Computed values

* CH on O/Ru(0001) at an O precoverage of 3.9 atoms/nm², 1.02 nm² surface supercell: RPBE//rev-vdW-DF2 (remark: the same calculation in rev-vdW-DF2 missed its lab check on clean surfaces) ΔE_form (ref. CH4(g) and H2(g)) 1.36 eV, ΔE_ads relative to the clean surface (positive = weaker adsorption) 0.50 eV
* zirconia (ZrO2) (Pca21), nitrogen in an interstitial position: r²SCAN N–Zr nearest-neighbour bond length for charge -3 2.07 angstrom
* one Pt atom on free-standing graphene with a divacancy whose 4 rim atoms are replaced by N and O in turn: RPBE on r²SCAN+rVV10 geometries (remark: not checked against measurements; leaving the opening costs more) Eb for penetration through the sheet, from the most stable site 0.56 eV
* isolated neutral Y–Pb diatomic system, head-on approach along the lowest potential curve found, at the stated c.m. energy: scalar-relativistic Hartree-Fock (remark: not checked against measurements; lacks spin-orbit coupling, which matters here) distance of closest approach r0 at E = 1 eV 2.388 angstrom, distance of closest approach r0 at E = 3 eV 2.230 angstrom, distance of closest approach r0 at E = 10 eV 1.912 angstrom, distance of closest approach r0 at E = 30 eV 1.608 angstrom, distance of closest approach r0 at E = 100 eV 1.272 angstrom
* amorphous In-Zn-O with In:Zn = 1:5, O atom (bonded to 1 In and 3 Zn at 1.93 to 2.26 Å), quenched, defect-free, sample ID 1: r²SCAN (remark: such values missed their lab check; a learned potential made the glass; the sign means little, as η is near 1) ¹⁷O quadrupolar coupling constant C_Q -0.78 MHz, asymmetry parameter of the nuclear quadrupole interaction 0.97
* anatase TiO2:Hf (1 Hf_Ti per 8 f.u.), (101) film at -2% biaxial strain, space group Cm, the ideal anatase cell's axes: r²SCAN+rVV10 (remark: not checked against measurements; includes local shifts around the defects) average Ti polar off-centering along a 0.020 angstrom, mean Ti polar displacement along the b axis 0.000 angstrom, mean polar off-centring of titanium along the c axis 0.002 angstrom, ionic polarisation (point-charge model, formal valences) 1.7 μC cm⁻²
* short-circuited Ru(0001)/Pca2_1-Hf0.5Zr0.5O2(111)/Ru(0001) heterostructure, 6 cation planes thick, ordered alloy, hcp Ru strained to fit the film, abrupt single-domain model, polarization counted from cubic fluorite, polarized from bottom to top, with one added O atom just under cation plane 2 from the bottom (by its place in the cubic fluorite), one per 45 Å², neutral cell, planes counted from the interface that the polarization points away from: r²SCAN+rVV10 (remark: not checked against measurements; the defect is spread over several sites) local cation–anion polar displacement normal to the interface at cation plane 1 0.40 angstrom, local cation–anion polar displacement normal to the interface at cation plane 2 0.15 angstrom, local cation–anion polar displacement normal to the interface at cation plane 3 0.14 angstrom, local cation–anion polar displacement normal to the interface at cation plane 4 0.15 angstrom, local cation–anion polar displacement normal to the interface at cation plane 5 0.15 angstrom, local cation–anion polar displacement normal to the interface at cation plane 6 0.19 angstrom
* gaseous WCl4: ωB97M-V//ωB97X-D3(BJ) lowest-energy spin multiplicity 3
* an O vacancy with added 2 H near the interface of orthorhombic Hf0.5Zr0.5O2(100) on amorphous SiO2, 0.7 Å into the orthorhombic Hf0.5Zr0.5O2 from interface 1: HISS (remark: one site in one model; not checked against measurements) energy released on binding 2 free H atoms at constant charge +2 5.29 eV, energy released on binding 2 free H atoms at constant charge +1 4.75 eV, energy released on binding 2 free H atoms at constant charge 0 5.96 eV, binding energy (positive if bound) relative to 2 free H atoms (Fermi level at the CBM of orthorhombic Hf0.5Zr0.5O2) 5.96 eV
* dipolar dissociation (DD) channel e⁻ + RuBr2(CO)2 → Br⁻ + [RuBr(CO)2]⁺ + e⁻ (gas phase): PBE0-D3(BJ)//ωB97X-D3(BJ) (remark: not checked against measurements) thermochemical onset at 0 K 7.91 eV
* Sc2Ir (Fd-3m), DFT-r2SCAN optimised crystal structure: LAK + Boltzmann transport with a constant mean free path (remark: not checked against measurements) transverse ordinary magnetoresistance Δρ/ρ0 (three-axis mean, B × mean free path = 100 T·nm) 3.4 %, transverse ordinary magnetoresistance Δρ/ρ0 (three-axis mean, B × mean free path = 1000 T·nm) 76 %, orbital Δρ/ρ (B ∥ I, three-axis average, Bℓ = 100 T nm) 1.8 %, orbital Δρ/ρ (B ∥ I, three-axis average, Bℓ = 1000 T nm) 22 %
* clean Si(001)-2×1, reaction Si2H6(g) → Si2H5* + H* (dissociative adsorption) at facing atoms of two dimer rows (bare Si and bare Si), 2.36 nm² cell: RPBE//r²SCAN+rVV10 (remark: not checked against measurements) adsorption energy prior to reaction, negative for binding 0.14 eV
* InGaZnO4 (P2/m), Tc on Ga's site, Ga and Zn ordered in rows, charge +2, spin 1, about Cs symmetry, nucleus: O with 1 Tc at 1.83 Å, 1 Ga at 2.01 Å and 1 Zn at 2.11 Å, 1.83 Å from the atom with the most spin, mean of 2 alike: HSE atomic p spin population ρp (PAW sphere) 0.064 electrons
* amorphous In-Ga-Zn oxide (In:Ga:Zn = 1:1:2), Zn atom (neighbours O at 1.88, 1.88, 2.00 and 2.30 Å; H at 1.72 Å; nearest metal In at 3.16 Å; 1.72 Å from the defect) at interstitial H (charge 0; as H on metal; nearest metals Zn at 1.7 Å, In at 1.8 Å, Zn at 2.7 Å, Ga at 3.3 Å and In at 3.4 Å): HSE06 on r²SCAN geometries (remark: a learned potential made the glass; the structure isn't a minimum in HSE06; this form is never the stable one in HSE06) s-like net spin within the atom's PAW radius -0.014 electrons, p-electron spin moment of the atom within its PAW sphere -0.007 electrons, l = 2 spin population in the atom's PAW augmentation sphere 0.091 electrons
* amorphous Si3N4 with 4.3×10¹⁴ cm⁻² NH2 and 4.3×10¹⁴ cm⁻² NH, reaction N-H* + Mo(NtBu)2(NMe2)2 → N-Mo(NtBu)2(NMe2)* + HNMe2 (Mo(NtBu)2(NMe2)2 = bis(tert-butylimido)bis(dimethylamido)molybdenum), lateral cell area 2.33 nm², under 10 Pa of gas: transition-state theory on ωB97M-V//r²SCAN+rVV10 (remark: r2SCAN+rVV10 missed its lab check on sticking probabilities; its edge-sharing tetrahedra may be unusually reactive; one patch of a glass that a learned potential made; the slab has a lower form) Arrhenius activation energy of the reaction from the adsorbed state at 250 °C 0.73 eV, common logarithm of the forward reaction rate coefficient (per second, from the adsorbed state) at 250 °C 2.9, log10 of the reverse rate constant in s⁻¹ at 250 °C 11.0, log10 of the reaction probability at 250 °C -5.4
* gaseous GaF2, name: gallium difluoride: ωB97X-D3(BJ) centre-to-ligand Ga–F distance 1.760 angstrom, angle subtended at Ga by two F atoms 117 °
* surface reaction Ir(cyclo[C(CH2)CHCHCHCH])_ads → Ir_ads + cyclo[C(CH2)CHCHCHCH]_ads on Ir(211): rev-vdW-DF2 Ir-C bond length in the transition state (breaking bond) 2.22 angstrom, magnitude of the imaginary frequency at the transition state in the rigid-slab approximation 25 cm⁻¹, net atomic Bader charges summed over the adsorbate in the transition state -0.18 e, ZPE correction to Ea,fwd -0.08 eV
* an isolated pair of neutral P and W atoms, lowest electronic state found: scalar-relativistic r²SCAN HOMO energy at 0.25 Å -5.35 eV, HOMO energy at 0.3 Å -3.68 eV, HOMO energy at 0.35 Å -3.02 eV, HOMO energy at 0.4 Å -3.25 eV, HOMO energy at 0.45 Å -4.31 eV, HOMO energy at 0.5 Å -4.31 eV
* SiHF3* -> SiF3* + H* on IrSi(011) with Si termination, in the b < a < c setting: RPBE//rev-vdW-DF2 transition-state energy referenced to the vapor-phase reactant 0.39 eV
* aqueous silicon–hydrogen bond oxidation in the SiH(GeH3)2–H cluster model of SiGe with HO2⁻ as the oxidizing agent, 3 additional explicit water molecules, 1 M etchant, stepwise oxidation: ωB97M-V/SMD//B3LYP-D4 (remark: this method missed its lab check) ΔE‡_elec(gas) contribution to ΔG‡ (25 °C) -50.0 kJ/mol, continuum solvation correction ΔΔG_solv to the free-energy barrier at 25 °C 84.8 kJ/mol, zero-point component ΔE_ZPE of the Gibbs activation energy at 25 °C 1.3 kJ/mol, ΔH_therm contribution to ΔG‡(25 °C) 1.1 kJ/mol, entropic component of the activation free energy (−TΔS, 25 °C) 51.0 kJ/mol
* wurtzite beryllium oxide (P63mc), substitutional boron impurity at the beryllium site, lowest-energy configuration for each charge state: DD-r²SCAN (remark: not checked against measurements) minimum eigenvalue of the elastic dipole tensor P(q = -3), electron chemical potential at the VBM (positive for a defect that expands the host) 13.6 eV, elastic dipole P_mid (intermediate eigenvalue, positive for outward expansion of the crystal), charge -3, EF = VBM 27.6 eV, largest principal value of the elastic dipole tensor in charge state -3 with the Fermi level at the VBM (positive for lattice expansion) 47.4 eV
* Mo on Al's site in a stack of amorphous Al2O3 between Mo(110) electrodes with 6.2 more O per nm², 1.9 Å from the electrode's outer plane at interface 1, at a site bonded to 5 O, 8.9×10¹³ per cm²: r²SCAN (remark: one site in one model; includes another atom's leaving its site; includes a wider rearrangement of the stack; not checked against measurements) formation energy at the electrode's Fermi level (against bcc Mo and fcc Al) 2.32 eV
* indium phosphide (InP) (F-43m), Mg_In at the (111) intrinsic stacking fault, in the q = -1 charge state: PBEsol on rescaled r²SCAN geometries (VASP) (remark: not checked against measurements; uncertain by about 0.005 eV from the potential step across the fault) dopant segregation energy at the site closest to the fault plane, taken from the side of the polar fault with the lower dopant energy, negative values meaning segregation is favored 0.011 eV, dopant segregation energy at the most favorable site near the fault, taken from the side of the polar fault with the lower dopant energy, negative values meaning segregation is favored -0.002 eV
* Me-amd overlayer on the Ni(111) surface, 0.85 nm² cell, Me-amd: N,N'-dimethylacetamidinate: rev-vdW-DF2 (remark: not checked against measurements; at best metastable in rev-vdW-DF2; a forced packing, past saturation) adlayer formation energy per adsorbate at 4.7 nm⁻², from CH4(g), NH3(g) and H2(g) 4.54 eV